Simulation summary

According to HSE06 + SOC, hole carriers in zinc metatitanate (R3̄c, #167) has a S (600 K, doping 1e+18 cm⁻³) of 777 μV K⁻¹, a S (600 K, doping 1e+19 cm⁻³) of 579 μV K⁻¹, a S (600 K, doping 1e+20 cm⁻³) of 383 μV K⁻¹ and a S (600 K, doping 1e+21 cm⁻³) of 203 μV K⁻¹.
At the r2SCAN level, CrNi₅ (P6̄2m, #189) shows a Curie–Weiss temperature of 149 K.
According to r2SCAN, Pd₃AgHg₂ (Cmmm, #65) has a main component Vzz of the EFG tensor at Hg of -5.74 ×10²¹ V/m², an electric field gradient asymmetry η at the mercury nucleus of 0.03, an absolute value of the nuclear quadrupole coupling constant of mercury of 53.7 MHz and a highest zero-field quadrupole resonance frequency of the Hg nuclei of 26.8 MHz.
According to r2SCAN + SOC, ZrMoCr₄ (F4̄3m, #216) has a MAE per unit volume of 0.40 MJ/m³ and an E_MAE of 0.053 meV per magnetic atom.
At the r2SCAN level, La₄AuZn (Pnma, #62) shows a main component Vzz of the EFG tensor at Au of -23.6 ×10²¹ V/m², an electric field gradient asymmetry η at the gold nucleus of 0.15, an absolute value of the nuclear quadrupole coupling constant of gold of 312 MHz and a highest zero-field quadrupole resonance frequency of the Au nuclei of 157 MHz.
According to r2SCAN with HSE06 band edges, Re on Ti's site in rutile TiO2 (P42/mnm) has an emission bandwidth at room temperature for hole capture by a center of charge +2 of 0.63 eV.
At the HSE06 level, a random substitutional alloy of Zn(VₓAl₁₋ₓ)₂O₄ (x = 0.125) (I4₁/amd, #141) shows a calculated energy gap of 3.3 eV.
According to r2SCAN, V₄Ni₅ (I4/mmm, #139) has a mean V spin magnetic moment including the spin polarization it induces of 1.02 μ_B.
According to r2SCAN, Fe₂CoPt₉ (P4/mmm, #123) has an electric field gradient asymmetry η at the cobalt nucleus of 0.33.
At the r2SCAN + SOC level, FeCo₂Ni₉ (P4/mmm, #123) shows a MAE per unit volume of 0.66 MJ/m³, an E_MAE of 0.044 meV per magnetic atom, a magnetic anisotropy field HK of 1.3 T, a dimensionless magnetic hardness (κ) of 0.73 and a theoretical maximum energy product of 312 kJ/m³.
At the DD-RSH-CAM level, Te-site Br in RhGeTe₃ (R3̄, #148) (remark: further charges may be stable) shows an E(1+/1-) - E_VBM of 0.30 eV and an E_CBM - E(1+/1-) of 0.22 eV.
At the r2SCAN + SOC level, PdRuCl6 (C2/m) shows a MAE per unit volume of 0.13 MJ/m³ and an E_MAE of 0.15 meV per magnetic atom.
At the HSE06 + SOC level, electrons in Y2Mo4O15 (P21/c) shows a (PF/τ)_max (600 K) of 3.4 ×10¹⁰ W/(m K² s) and a (PF/τ)_max (900 K) of 3.3 ×10¹⁰ W/(m K² s).
According to r2SCAN+U, CuAuF₆ (P2₁/c, #14) has a main component Vzz of the EFG tensor at Au of -16.6 ×10²¹ V/m² and an electric field gradient asymmetry η at the gold nucleus of 0.08.
According to r2SCAN, CaMoN₃ (C2/m, #12) (at T = 600 K) has a cutoff frequency for 50% of the phonon heat transport in 100 nm grains of 96 cm⁻¹ and a cutoff frequency for 90% of the phonon heat transport in 100 nm grains of 437 cm⁻¹.
According to r2SCAN+rVV10 with HSE06 band edges, a BiScO₃(010)/InGaAs₂(112) [zincblende (110)] heterostructure (remark: this method missed its lab check) has a conduction band offset Ec(BiScO₃) − Ec(InGaAs₂) of 0.67 eV.
According to r2SCAN + SOC, NbCoGa₂ (P4/mmm, #123) has a MAE per unit volume of -0.12 MJ/m³ and an E_MAE of -0.043 meV per magnetic atom.
According to r2SCAN+rVV10 with HSE06 band edges, 1L Bi₂Se₃ contacted by 1T-TaSe₂ (remark: this method failed a lab check: a barrier's change between two contacts, against spectra) has an n-type Schottky barrier of -0.50 eV.
At the r2SCAN+U level, a random alloy of Ni0.125Zn0.875TiO3 (R-3) shows an alloy mixing energy E_mix of 0.3 meV atom⁻¹, an interaction parameter of mixing Ω_mix of 0.013 eV per shared site and a net magnetic spin moment μ_spin of 0.00 μB per atom.
According to r2SCAN, SrIrPdGa2 (I-4m2) has an absolute value of the nuclear quadrupole coupling constant of iridium of 55.5 MHz and a highest zero-field quadrupole resonance frequency of the Ir nuclei of 27.8 MHz.
According to r2SCAN, MgTiIr₂ (P4/mmm, #123) has a main component Vzz of the EFG tensor at Ir of -6.47 ×10²¹ V/m².
At the r2SCAN level, Cr₅Ga (Cmmm, #65) shows an E_hull of 18 meV atom⁻¹.
At the HSE06 + SOC level, the InₓAl₁₋ₓN (x = 0.25)–InₓGa₁₋ₓN (x = 0.125) heterointerface grown on GaN(0001) (remark: the electron barrier from the first layer into the second missed its lab check) shows a conduction band offset Ec(In₀.₁₂₅Ga₀.₈₇₅N) − Ec(In₀.₂₅Al₀.₇₅N) of -0.355 eV.
At the r2SCAN level, the 197Au Mössbauer spectrum of Mg2CuAu4 (I4/mmm) shows a quadrupole splitting (QS) at the Au site of 2.61 mm/s, a main component Vzz of the EFG tensor at Au of 23.5 ×10²¹ V/m² and an electric field gradient asymmetry η at the gold nucleus of 0.55.